First-principles data

gas-phase reaction MoO₂F₂ + HN(CH₃)₂ → MoO₂(N(CH₃)₂)F + HF; ωB97X-D3(BJ); reacting Mo-F bond length in reactant 1: 1.84 Å; Mayer bond order of the reacting Mo-F bond in the first reactant: 0.82; Hirshfeld charge q_Mo in reactant 1: 1.10 e; length of the reacting H–N bond in the second reactant: 1.01 Å; Mayer bond order of the second reactant's reacting hydrogen–nitrogen bond: 0.98
α-cristobalite SiO₂(101) surface with 4.9 single silanol groups/nm², reaction O-SiH2(NEt2)* + H2O → O-SiH(NEt2)(OH)* + H2 (co-reactant's ligand exchange; following O-H* + SiH2(NEt2)2 → O-SiH2(NEt2)* + HNEt2; the grafted Si is bonded to one O of the surface), 1.63 nm² cell; transition-state theory on HSE06-D3(BJ)//r2SCAN+rVV10 with a ωB97M-V cluster correction (remark: r2SCAN+rVV10 missed its lab check on barriers; a higher saddle may lie on the way); log10 of the first-order rate constant in s⁻¹ for barrier crossing from the adsorbed state at 300 °C: -2.9; log10 of the first-order rate constant in s⁻¹ for barrier crossing from the adsorbed state at 400 °C: -0.8
monoclinic hafnium oxide (space group P2₁/c), substitutional C impurity at the O site paired with an O monovacancy, on the O site with 4 Hf neighbours at a mean 2.20 Å and the O site with 3 Hf neighbours at a mean 2.08 Å, net spin 0 μB at charge +2 and 1 μB at charge +1, in a metastable form at charge +1; r2SCAN (remark: it has rearranged away from the named sites; one charge is never the lowest (negative U); such energies were too low in their lab check); E_opt (vertical), electron photoionization to the conduction band from charge +1: 2.28 eV
unterminated a-Al₂O₃ slab, etch step *AlCl + HCl(g) → *AlCl-Cl + H (on 1 Cl) (HCl splitting its H-Cl bond; once the site has reacted with 1 HCl), at a site with one Al that starts bonded to O at 1.71, O at 1.79, O at 1.82 and Cl at 2.11 Å, 1.11 nm² cell; r2SCAN+rVV10 (remark: not checked against measurements; one patch of a glass that a learned potential made); reactant adsorption energy (negative if bound): -0.57 eV
a bilayer of H-WSeTe (Se-W-Te from the bottom) in AbA BcB stacking, sites lettered from the bottom, anions in capitals; LDA (remark: not checked against measurements); vertical distance between the nearest atomic planes of adjacent layers: 3.173 Å; potential step (top vacuum minus bottom vacuum): 1159.6 mV; interlayer shear mode of rigid layers: 17.0 1/cm; wavenumber of the rigid-layer breathing mode: 24.6 1/cm
reaction Ir(cyclo[CCHCHCHCH])* → Ir* + cyclo[CCHCHCHCH]* on Si-terminated IrSi(011) (axes b < a < c) precovered with 15.3 Si per nm², 1.57 nm² cell; harmonic transition-state theory on r2SCAN+rVV10//rev-vdW-DF2 (remark: the same calculation in rev-vdW-DF2 missed its lab check on clean surfaces' barriers; an adsorbed state may be short-lived; the saddle has no imaginary mode on a rigid slab; the layer is metastable); log10 k_fwd (s⁻¹) at 200 °C: -1.7; log10 k_fwd (s⁻¹) at 300 °C: 0.9; log10 k_fwd (s⁻¹) at 400 °C: 2.8
non-crystalline In–Ga–Zn oxide with [In]:[Ga]:[Zn] = 1:1:2, Ga atom (bonded to 4 O; 3.18 Å from the defect) at interstitial H (charge +1; as a hydroxyl; nearest metals Zn at 2.3 Å, Zn at 2.4 Å, Ga at 2.8 Å, Zn at 3.1 Å and Ga at 3.2 Å); LAK on r2SCAN geometries (remark: such values missed their lab check; a learned potential made the glass); C_Q (e²qQ/h) of ⁷¹Ga: 20.0 MHz
substrate-free GeO₂ film (tetragonal rutile, P42/mnm) with (101) orientation and 6 layers of cations, 2×1 cell, with 2 NH3 taken up on each face per 46 Å² cell; r2SCAN+rVV10 (remark: not checked against measurements); average M–NH₂ bond length for surface NH₂ coordinated to 2 cations: 2.03 Å; mean Bader charge qB of surface NH₂ species shared by 2 metal centres: -0.43 e; mean surface M–(μ_1-NH₃) distance: 1.99 Å; average net charge from Bader analysis of surface NH₃ coordinated to 1 metal center: 0.17 e; mean bond length of surface oxygen with 2 cation neighbours: 1.82 Å; mean Bader charge qB of μ_2-O at the surface: -1.27 e
the reaction NiCl2* → NiCl* + Cl* on Ni-terminated δ-Ni2Si(100) (axes b < a < c) precovered with 3.8 N(CH3)2 per nm², 1.05 nm² cell; rev-vdW-DF2 (remark: this method missed its lab check on clean surfaces' barriers; the layer rearranges into a higher form than its reference, and a lower one may exist; the surface itself rearranges); reverse Ea relative to isolated adsorbed products: 0.52 eV
Si dangling bond (backed by three N) with the Si replaced by B, near the interface of Si₃N₄ on the polar faces of Al₀.₂₅Ga₀.₇₅N, 1.0 Å into the amorphous Si3N4 from interface 2, the N face, (000-1), of Al0.25Ga0.75N against Si3N4; r2SCAN (remark: one site in one model; not checked against measurements); passivation reaction energy (negative if exothermic) exchanging atoms with α-rhombohedral B and Si (Fermi level at mid-gap of Al0.25Ga0.75N): 0.34 eV
4H-silicon carbide (space group P6₃mc), substitutional Ga impurity at the Si site paired with a substitutional S impurity at the C site, 4H polytype, charge 0, spin 1/2, on the hexagonal site of C and the hexagonal site of Si, about C1 symmetry, nucleus: C with 4 Si at 1.88 to 1.89 Å, 3.56 Å from the atom with the most spin; r2SCAN on HSE06 geometries (remark: may not be the lowest state of this charge; the cell is far too small for this state; sensitive to the k-mesh; in a test radical the isotropic part was over 25% off the all-electron value); carbon-13 contact hyperfine coupling: 33.5 MHz; dipolar part of the ¹³C hyperfine interaction, (A∥ − A_iso)/2: -0.15 MHz
HfZrO4 (space group Pc), interstitial O, net spin 0 μB at charge +2 and 1 μB at charge +1, in a metastable form at charge +1; HSE06 (remark: one charge is never the lowest (negative U)); configuration-coordinate difference ΔQ between the q = +2 and q = +1 equilibrium geometries: 3.68 amu^½ Å; maximum displacement of any atom between the q = +2 and q = +1 geometries: 0.42 Å
cubic Al (aluminum) (space group Fm3̄m), randomly distributed substitutional Mo on Al sites, 5.8 per 100 lattice sites; PBEsol; shortest Mo–Mo distance: 3.08 Å; d_min(Mo–Al): 2.65 Å; shortest Al–Al distance: 2.64 Å
a free-standing (001) film of 6 cation layers cut from polar orthorhombic (Pca21) Hf0.5Zr0.5O2, polar axis c, Hf and Zr in alternate planes, 1×2 cell, with 2 × (OH⁻ added on the positive face and H⁺ added on the negative face), doped with 1 Mg for Hf and 1 O vacancy per 53 Å² cell, dopants in the outermost cation layer at the polarization's negative face; r2SCAN on r2SCAN+rVV10 geometries (remark: not checked against measurements; includes a lasting rearrangement of the host; sensitive to the arrangement of H); change in vacuum-level offset upon doping (positive-polarization face minus negative-polarization face): 0.04 eV
Si–H bond-breaking reaction of Si(OSiH₃)₂(SiH₃)–H, a cluster model for native SiO_x on Si, with NH₂O⁻(aq), 3 further explicit waters, etchant at 1 mol/L, an alternative to the lowest path found, associative path; r2SCAN-D4/SMD//B3LYP-D4 (remark: this method missed its lab check; rough, as a constrained structure stands in for a saddle); Gibbs free energy of activation ΔG‡ at 25 °C for the greatest climb from the reactants or any previously reached minimum: 50.9 kJ mol⁻¹
(001)-stacked superlattice of perovskite-structured CaTiO₃ and CaHfO₃, 1 and 1 cation planes in turn, stress-free, space group P21, pseudocubic axes a ≤ b; PBEsol (remark: the same calculation in PBEsol on the r2SCAN+rVV10 structure missed its lab check); optical dielectric constant along the a axis: 5.03; b-axis optical permittivity: 5.08; high-frequency dielectric constant along c: 5.15
CdTe (cadmium telluride), substitutional Ge impurity at the Te site; HSE06; zero-phonon energy for electron capture at a centre of charge 0: 0.84 eV
unfunctionalized RuAl(110), ordered monolayer of the phosphonic acid C11H26NO3P (R-PO(OH)2 → RPO3H* + ½ H2, R = 11-aminoundecyl), 3.99 molecules per nm², 1 per cell; optB88-vdW on rev-vdW-DF2 geometries (remark: this kind of calculation missed its lab check; r2SCAN+rVV10's magnetism here may be an artefact; such changes were mostly too negative; noisy by about 0.05 eV); WF shift vs. uncoated substrate: -2.00 eV
surface-fluorinated bixbyite Y₂O₃(111) (F coverage: 9.3 atoms/nm²), etch step HF(g) → F (on 1 Y) + H (on 1 O) (HF splitting its H-F bond, starting over Y and O), 1.94 nm² cell; r2SCAN+rVV10 (remark: not checked against measurements; the surface has many forms, and lower ones may exist); adsorption energy before reaction (negative if bound): -0.77 eV; reaction energy ΔEr from the isolated reactants to the product: -1.63 eV
reaction in which H₂O₂ oxidizes the Si-Si bond of the silicon model cluster Si(SiH₃)F₂-SiH₃ in water, 4 further explicit waters, etchant at 1 mol/L, multistep oxidation; ωB97M-V/SMD//B3LYP-D4 (remark: this method missed its lab check; the change with temperature is unreliable); Gibbs free energy of activation ΔG‡ at 80 °C for the greatest climb from the reactants or any previously reached minimum: 69.2 kJ mol⁻¹; log10 of the per-bond transition state theory rate in s⁻¹ at 80 °C in 1 M etchant: 2.6
amorphous In-Ga-Zn oxide (In:Ga:Zn = 2:3:1), O atom (bonded to 1 In, 1 Ga and 1 Zn; to 2 In, 1 Ga and 1 Zn without the defect; 1.90 Å from the defect) at an O vacancy (charge +2; the missing O was bonded to 2 In, 1 Ga and 1 Zn; nearest metals In at 2.0 Å, Zn at 2.0 Å, In at 2.4 Å, Ga at 2.6 Å and Ga at 3.6 Å); r2SCAN (remark: not checked against measurements; a learned potential made the glass; without the cell's charged background, about 0.2 eV higher per unit of positive charge; with the core hole its sign may differ); O 1s BE shift (initial state only) vs. mean O BE of the defect-free film: 0.35 eV; O 1s binding energy shift in the initial-state approximation, relative to the same atom without the defect: -0.06 eV
the aqueous cleavage of the Si-N bond of Si(NH2)F2-NHSiH3 (a cluster model of silicon nitride) by OH⁻ with N(CH3)4⁺, 3 further explicit waters, etchant at 1 mol/L, its parts already together, associative path; r2SCAN-D4/SMD//B3LYP-D4 (remark: this method missed its lab check); ΔG of the reactant complex vs. separated reactants (25 °C): 23.7 kJ mol⁻¹; G_rel of the 1st intermediate (adduct, T = 25 °C, referenced to separated reactants): -47.6 kJ mol⁻¹; ΔG(separated reactants → TS2) at 25 °C (H transfer): 1.5 kJ mol⁻¹; ΔG of the second intermediate vs. separated reactants (adduct, 25 °C): 0.1 kJ mol⁻¹; free energy of the product complex with respect to the isolated reactants at 25 °C: -71.3 kJ mol⁻¹
CoSi (space group P213), antisite disorder, long-range order parameter 0.75, where 1 is ordered and 0 random, begun with parallel moments; LDA on PBEsol geometries; density of states at the Fermi level: 0.56 states/(eV atom); ΔE per atom with respect to the ideal crystal: 0.257 eV atom⁻¹
reaction NiCp(NO)* → Ni(cyclo[CCHCHCHCH])(NO)* + H* on Si-terminated NiSi2(111) precovered with 7.8 Cl per nm², 1.15 nm² cell; r2SCAN+rVV10//rev-vdW-DF2 (remark: the same calculation in rev-vdW-DF2 missed its lab check on clean surfaces' barriers; the surface itself rearranges; the layer rearranges into a higher form than its reference, and a lower one may exist; it binds differently on the clean surface); change in transition-state energy from the clean surface, with both energies relative to the gas: 2.42 eV